Computed values

Q: What does ωB97M-V//ωB97X-D3(BJ) give for the reactant-side complex on the gas-phase abstraction pathway from MoO2Br2 + H to MoO2Br + HBr (spin-1/2 state) (remark: not checked against measurements)?
A: The enthalpy at 298 K relative to the separated reactants is -17.0 kJ/mol.

Task: estimate the PBE0-D3(BJ)//ωB97X-D3(BJ) result for the product complex of the gas-phase silylation Al(N(CH3)2)3 + SiH4 → Al(N(CH3)2)2(SiH3) + HN(CH3)2 (spin singlet) (remark: not checked against measurements).
Answer: enthalpy at 298 K relative to the separated reactants -45.2 kJ/mol

Q: What does r2SCAN-D4//ωB97X-D3(BJ) give for the reactant complex of the gas-phase reaction MoCl5 + SiH(NH2)3 → MoHCl4 + SiCl(NH2)3 (doublet; second reactant: a molecular model of a hydride on nitride; surface modeled: silicon nitride) (remark: not checked against measurements)?
A: The enthalpy at 298 K relative to the separated reactants is -100.3 kJ/mol.

Task: estimate the PBE0-D3(BJ)//ωB97X-D3(BJ) result for the reactant complex of the gas-phase reaction CoCp(CO) + B(OH)(OSiH3)2 → CoH(OB(OSiH3)2)Cp(CO) (triplet; second reactant: a molecular model of boron's hydroxyl; surface modeled: silica) (remark: not checked against measurements).
Answer: enthalpy at 298 K relative to the separated reactants -38.1 kJ/mol

Task: estimate the PW6B95-D3(BJ)//ωB97X-D3(BJ) result for the entrance-channel complex of the gas-phase Al(CH3)3 + OH → Al(CH2)(CH3)2 + H2O abstraction (spin-1/2 state) (remark: not checked against measurements).
Answer: enthalpy at 298 K relative to the separated reactants -221.2 kJ/mol

Q: What does ωB97M-V//ωB97X-D3(BJ) give for the reactant complex of the gas-phase oxidative addition Pt(CH3)2 + HCl → PtH(CH3)2Cl (singlet) (remark: not checked against measurements)?
A: The enthalpy at 298 K relative to the separated reactants is -34.4 kJ/mol.

Q: What does PBE0-D3(BJ)//ωB97X-D3(BJ) give for the entrance-channel complex of the gas-phase MoOCl3 + AlH(CH3)2 → MoH(O)Cl2 + Al(CH3)2Cl exchange reaction (spin-1/2 state) (remark: not checked against measurements)?
A: The enthalpy at 298 K relative to the separated reactants is -137.1 kJ/mol.

Task: estimate the ωB97M-V//ωB97X-D3(BJ) result for the reactant complex of the gas-phase oxidative addition Rh(acac) + H2O → RhH(acac)(OH) (triplet; acac: acetylacetonate) (remark: not checked against measurements; a ground state's spin is unsure).
Answer: enthalpy at 298 K relative to the separated reactants -62.6 kJ/mol

Task: estimate the PW6B95-D3(BJ)//ωB97X-D3(BJ) result for the reactant complex of the gas-phase ligand exchange WO2Cl2 + SiH3N(CH3)2 → WO2(N(CH3)2)Cl + SiH3Cl (spin singlet) (remark: not checked against measurements).
Answer: enthalpy at 298 K relative to the separated reactants -71.6 kJ/mol

Q: What does PBE0-D3(BJ)//ωB97X-D3(BJ) give for the product complex of the gas-phase reaction Zr(N(CH3)2)4 + SiH3NHSiH3 → Zr(N(SiH3)2)(N(CH3)2)3 + HN(CH3)2 (singlet; second reactant: a molecular model of an imide bridge; surface modeled: silicon nitride) (remark: not checked against measurements)?
A: The enthalpy at 298 K relative to the separated reactants is -97.6 kJ/mol.

Q: What does r2SCAN-D4//ωB97X-D3(BJ) give for the pre-reactive complex in the gas-phase reaction of MoO2Br2 with Si(NH2)(OSiH3)3 to give MoO2(NH2)Br and SiBr(OSiH3)3 (singlet; second reactant: a molecular model of an amino group on oxide; surface modeled: silicon oxynitride) (remark: not checked against measurements)?
A: The enthalpy at 298 K relative to the separated reactants is -64.5 kJ/mol.

Task: estimate the ωB97M-V//ωB97X-D3(BJ) result for the complex of Ga(C2H5)2(CH3) with Al(C2H5)(CH3)2 formed when Ga(C2H5)3 and Al(CH3)3 exchange ligands in the gas phase (spin singlet) (remark: not checked against measurements).
Answer: enthalpy at 298 K relative to the separated reactants -60.6 kJ/mol

Task: estimate the PBE0-D3(BJ)//ωB97X-D3(BJ) result for the CuCl···HI precursor complex on the gas-phase oxidative-addition pathway to CuHClI (spin singlet) (remark: not checked against measurements).
Answer: enthalpy at 298 K relative to the separated reactants -97.0 kJ/mol

Q: What does PW6B95-D3(BJ)//ωB97X-D3(BJ) give for the entrance-channel complex for Mo(CO)5(g) + SiH3OH(g) → MoH(OSiH3)(CO)5(g) (singlet; second reactant: a molecular model of a lone silanol, in its smallest model; surface modeled: silica) (remark: not checked against measurements)?
A: The enthalpy at 298 K relative to the separated reactants is -76.0 kJ/mol.

Q: What does PW6B95-D3(BJ)//ωB97X-D3(BJ) give for the reactant complex of the gas-phase oxidative addition Ir(MeCp) + H2O → IrH(MeCp)(OH) (triplet spin state) (remark: not checked against measurements; strong spin-orbit coupling is left out)?
A: The enthalpy at 298 K relative to the separated reactants is -83.2 kJ/mol.

Task: estimate the ωB97M-V//ωB97X-D3(BJ) result for an intermediate of the gas-phase ligand exchange InCp + AlCl3 → InCl + AlCpCl2 (S = 0, new bonds formed and old bonds not yet broken) (remark: not checked against measurements).
Answer: enthalpy at 298 K relative to the separated reactants -85.7 kJ/mol